Calculated properties

substitutional Pd on the Cu sublattice at the (211) twin boundary in θ-CuAl2, solute on the Cu site 0.7 Å away from the interface plane, boundary area of 0.74 nm² per solute atom by DFT (r2SCAN) (remark: not checked against measurements) → solute segregation energy, referenced to a substitutional site in bulk CuAl2 (negative values favour segregation) 0.05 eV